Computed values

Compound	Symmetry	Case	Method	Remark	Result
arsenic dangling bond with two Ga neighbours and one Al neighbour plus an added Cl atom, near an Al$_2$O$_3$/GaAs(001) (As-terminated) interface	-	in GaAs, 1.0 Å from the lower As-terminated GaAs(001)/Al$_2$O$_3$ interface (no. 2)	DFT-r2SCAN	one site in one model; the site was built around H, so may be tight; a lower structure may be missing; the passivant also bonds to other atoms; not checked against measurements	binding energy (positive if bound) relative to a free Cl atom (Fermi level at the VBM of GaAs) 1.55 eV; binding energy (positive if bound) relative to a free Cl atom (Fermi level at mid-gap of GaAs) 1.97 eV; binding energy (positive if bound) relative to a free Cl atom (Fermi level at the CBM of GaAs) 2.27 eV
metal-insulator-metal stack of amorphous HfO$_2$ and amorphous SiO$_2$ with TiN(001) electrodes (oxygen excess of 1.7 nm⁻²)	-	O vacancy (2.0 Å into the amorphous SiO2 from the electrode's outer plane; nearest its centre are Si at 1.1 Å, Ti at 1.9 Å and O at 2.2 Å) in a stack	PBEsol on r2SCAN geometries	atoms' shifts narrowly missed their lab check; one small model of the interface; the stack has a lower, rebuilt form	initial-state Si 2p binding-energy shift caused by the defect (one atom 1.1 Å from the defect's centre) -0.72 eV; initial-state Ti 2p binding-energy shift caused by the defect (one atom 1.9 Å from the defect's centre) -0.36 eV; initial-state O 1s binding-energy shift caused by the defect (one atom 2.2 Å from the defect's centre) -0.50 eV; initial-state O 1s binding-energy shift caused by the defect (mean over 2 atoms 2.4 Å from the defect's centre) -0.48 eV; initial-state N 1s binding-energy shift caused by the defect (one atom 2.8 Å from the defect's centre) 0.08 eV; initial-state N 1s binding-energy shift caused by the defect (one atom 2.9 Å from the defect's centre) 0.10 eV
Pt	Fm$\bar{3}$m	point defect $\mathrm{S_{i}}$, lowest-energy site, S referenced to H$_2$S with H$_2$ as by-product	PBEsol on rescaled r2SCAN geometries	not checked against measurements; run without spin, though r2SCAN would give the crystal moments; the small cell strains the interstitial, raising its energy	solution energy (without zero-point energy) 2.90 eV; solution energy (with zero-point energy from r2SCAN) 2.84 eV
SiC	P6$_3$mc	substitutional Ti on the Si site at a pure-edge threading dislocation (b = a), 4H form, slip vector 1/3⟨11-20⟩ on (1$\bar{1}$00), line sense along [0001], best core structure found by energy, defect repeat distance along the line 10.1 Å	DFT-r2SCAN	this method missed its lab check in Si; may not be converged with the cell's size; a better reconstructed core would probably bind less	binding energy to the dislocation (positive if they attract, Fermi level 0.69 eV above the valence band) 2.56 eV; binding energy to the dislocation (positive if they attract, Fermi level 1.38 eV above the valence band) 2.65 eV
amorphous In-Zn oxide (In:Zn = 5:1)	-	O atom (bonded to 3 In; 3.72 Å from the defect) at interstitial H (charge +1; as a hydroxyl; nearest metals In at 2.4 Å, In at 2.6 Å, Zn at 2.8 Å, In at 2.8 Å and In at 2.8 Å)	LAK on r2SCAN geometries	such values missed their lab check; a learned potential made the glass	quadrupole coupling C_Q of ¹⁷O 4.55 MHz
MoSi$_2$N$_4$/MoSi$_2$N$_4$ bilayer at 0° twist in AbBcBbA BcCaCcB registry	-	compressed along the stacking direction at 8 GPa, stacking written bottom first, anions in caps	HSE06 on r2SCAN+rVV10 geometries	not checked against measurements	mean electrostatic potential at the upper layer's atoms minus the lower's 321.6 mV
a-In–Ga–Zn–O with cation ratio In:Ga:Zn = 2:1:3	-	O atom (bonded to 1 In and 3 Zn; 3.89 Å from the defect) at an O vacancy (charge 0; the missing O was bonded to 1 In, 1 Ga and 1 Zn; nearest metals Ga at 1.7 Å, Zn at 1.7 Å, In at 2.2 Å, In at 3.0 Å and Zn at 3.3 Å)	DFT-r2SCAN	such values missed their lab check; a learned potential made the glass	quadrupole coupling C_Q of ¹⁷O -2.77 MHz; field-gradient asymmetry η 0.82
(2×2)-O/Ru(0001), 0.25 ML in hcp hollow sites	-	band of the symmetric C-H stretch of CH3 bonded to Si (3 modes per cell) at the reacting site after the step SiMe3(NMe2) → SiMe3* + NMe2*, 1.0 nm² supercell	r2SCAN+rVV10	the product may have lower forms	mean length of the stretching bonds 1.095 Å; Cartesian force constant between the bond's two atoms (along the bond) 29.9 eV/Å²
amorphous indium-zinc oxide (1:3 In:Zn)	-	O atom (bonded to 1 In and 3 Zn; 3.71 Å from the defect) at an O vacancy with one H 2.1 Å away (charge -1; as H on metal; the missing O was bonded to 2 In and 2 Zn; the metals nearest to the vacant site are Zn at 1.7 Å, In at 2.0 Å, Zn at 2.3 Å, In at 2.6 Å and Zn at 2.6 Å)	DFT-r2SCAN	not checked against measurements; a learned potential made the glass; it may ionize in a larger cell; metals trap two of the electrons, and in HSE06 such forms are almost never as stable as charge +1; without the cell's charged background, about 0.2 eV higher per unit of positive charge; with the core hole its sign may differ	initial-state O 1s binding-energy shift (relative to its element's mean in the defect-free film) 0.27 eV; initial-state O 1s binding-energy shift (relative to the same atom without the defect) -0.03 eV
amorphous gallium-zinc oxide (1:5 Ga:Zn)	-	Zn atom (bonded to 4 O; 3.90 Å from the defect) at interstitial H (charge -1; as H on metal; nearest metals Zn at 1.7 Å, Zn at 1.7 Å, Ga at 2.9 Å, Zn at 3.2 Å and Zn at 3.2 Å)	DFT-r2SCAN	such values missed their lab check; a learned potential made the glass; usually not the lowest form at this charge	quadrupole coupling C_Q of ⁶⁷Zn -14.6 MHz; field-gradient asymmetry η 0.63
o-Hf$_{0.5}$Zr$_{0.5}$O$_2$(100)/a-SiO$_2$ heterostructure	-	O atom (bonded to 1 Si at 1.58 Å and 1 Hf at 2.06 Å with an angle of 99°; 6.6 Å from the defect's centre; 0.6 Å into the amorphous SiO2 from the interface) at an O vacancy with added H (charge +1; 0.4 Å into the orthorhombic Hf0.5Zr0.5O2 from the interface) in a stack	r2SCAN ΔSCF on HSE06 geometries	atoms' shifts narrowly missed their lab check; one small model of the interface; the alloy is an ordered stand-in; includes a wider rearrangement of the stack	core-level O 1s binding-energy shift (relative to the same atom without the defect) 0.11 eV
the gas-phase protolysis Sc(Me-amd)3 + N2H4 → Sc(Me-amd)2(NH2NH) + HMe-amd	-	HMe-amd: N,N'-dimethylacetamidine, Me-amd: N,N'-dimethylacetamidinate	ωB97X-D3(BJ)	-	reaction entropy at 298 K and 1 bar 43.5 J/(mol K); zero-point contribution to the reaction enthalpy -0.7 kJ/mol
uncovered (111) face of aluminum	-	band of the symmetric Al-Mo stretch of Mo bonded to four Al and four Cl (mixed with the motion of the slab's own bonds; Al-Cl stretch of Cl bonded to Al and Mo; one mode per cell) at the reacting site before the step MoCl4* → MoCl3* + Cl* (earlier: MoCl5 dissociates at its bond to Cl), 1.1 nm² supercell	DFT-PBEsol	such values missed their lab check in r2SCAN+rVV10	harmonic wavenumber 342 cm-1
periclase (MgO)	-	point defect $\mathrm{Os_{Mg}}$, charge -1, spin 1/2, about D4h symmetry	PBEsol on HSE06 geometries	-	net spin on all the Mg atoms 0.15 electrons; net spin on all the O atoms 0.32 electrons; net spin on all the Os atoms 0.53 electrons
TiAlN$_2$	I4$_1$/amd	Ar bound to the Al vacancy, Ar with 6 N, 3 Ti and 5 Al nearest neighbours, one Ti moved onto an Al site (Ti_Al antisite)	DFT-r2SCAN	-	vibrational energy ħω of Ar in the fixed host (lowest of three modes) 37 meV; vibrational energy ħω of Ar in the fixed host (middle of three modes) 40 meV; vibrational energy ħω of Ar in the fixed host (highest of three modes) 44 meV
O vacancy plus N close to the interface between amorphous Al$_2$O$_3$ and β-phase Ga$_2$O$_3$($\bar{2}$01)	-	1.1 Å from interface 1 on the β-Ga$_2$O$_3$ side	HISS	one site in one model; not checked against measurements	passivation reaction energy (negative if exothermic) exchanging atoms with N2 molecules (Fermi level at mid-gap of β-Ga2O3) 0.79 eV; passivation reaction energy (negative if exothermic) from NH3, releasing 3/2 H2 (Fermi level at mid-gap of β-Ga2O3) 2.02 eV
β-Si$_3$N$_4$(0001) with a mixed termination of 6.0 NH$_2$ nm⁻² and 6.0 NH nm⁻²	-	etch step (*N)2ZrF2 + HF(g) → (*N)ZrF3 + *NH (HF breaking the Zr-N back bond; once the site has reacted with 1 HF; Zr in place of the reacting Si atom; the site also has a dative bond to *NH; the site also has a dative bond to *NH2), 1.50 nm² supercell	r2SCAN+rVV10	the saddle covers only a later part of the step; the saddle may be that of another motion; charges from the smooth valence density	total Bader charge of the atoms that came from the gas (at the transition state) -0.31 e
bare cubic TaN(100)	-	recoil ejection of N from the surface, one trajectory, outermost N atom with 5 N-Ta bonds to the surface given 11.22 eV at 50° from the outward surface normal, random unshadowed azimuth, cell area 0.77 nm², T = 0 K	r2SCAN molecular dynamics	-	force pulling the N back (at 6.67 fs) -0.74 eV/Å; force pulling the N back (at 13.05 fs) 1.28 eV/Å; force pulling the N back (at 19.12 fs) 3.55 eV/Å; force pulling the N back (at 28.3 fs) 2.51 eV/Å; force pulling the N back (at 39.39 fs) 1.09 eV/Å; force pulling the N back (at 55.92 fs) 0.43 eV/Å
amorphous indium-zinc oxide (2:1 In:Zn)	-	O atom (neighbours Zn at 1.90 Å (which has 4 O), Zn at 2.08 Å (4 O), In at 2.17 Å (5 O), In at 2.47 Å (5 O); 2.8 Å from the defect) at interstitial H (charge -1; as H on metal; nearest metals In at 1.9 Å, In at 2.0 Å, Zn at 2.9 Å, In at 3.1 Å and In at 3.1 Å)	LAK ΔSCF on r2SCAN geometries	not checked against measurements; a learned potential made the glass; usually not the lowest form at this charge; without the cell's charged background, about 0.2 eV higher per unit of positive charge	core-level O 1s binding-energy shift (relative to its element's mean in the defect-free film) -0.74 eV
amorphous sp²-BN	-	reaction B-N + H2S → B-SH + H-N of one molecule with one B-N bond, single typical site: bond length 1.42 Å, B under attack with 3 N neighbors, departing N with 3 B neighbors and angles to the bond of 102° and 115°	r2SCAN on r2SCAN+rVV10 geometries	not checked against measurements; the glass is a bond-switching model	energy of the molecule beside the bond before it reacts (relative to the free gas and the empty glass) 0.46 eV
the reaction SiH3CH3* → SiH2CH3* + H* on Si-terminated C54-TiSi2(111) precovered with 3.9 (Cp) per nm²	-	1.82 nm² cell	RPBE//rev-vdW-DF2	the layer has a lower arrangement that the search missed; the reactant is unbound in this method, so this means little	activation barrier from the adsorbed reactant 1.81 eV
tetragonal HfO$_2$	-	point defect $\mathrm{Rh_{Hf}}$	DFT-HSE06	this charge state isn't settled	distance from the Rh atom to its nearest neighbour, O (charge +7) 1.82 Å; displacement of the Rh atom from the lattice site (charge +7) 0.17 Å; distance from the Rh atom to its nearest neighbour, O (charge +6) 1.85 Å; displacement of the Rh atom from the lattice site (charge +6) 0.52 Å; distance from the Rh atom to its nearest neighbour, O (charge +2) 1.89 Å; displacement of the Rh atom from the lattice site (charge +2) 0.29 Å
volume diffusion of chlorine in copper	-	-	r2SCAN+rVV10	the same calculation in r2SCAN missed its lab check	activation energy including any defect formation 1.57 eV
single F-for-S substitution in a freestanding 2H-MoS$_2$ monolayer strained in plane to ε$_{xx}$ = ε$_{yy}$ = −2%	-	-	rev-vdW-DF2	a lower bound, as the guest's own compounds aren't counted; not checked against measurements	formation energy when neutral (Mo-rich, with F from F2 gas) -1.83 eV; formation energy when neutral (S-rich, with F from F2 gas) -0.51 eV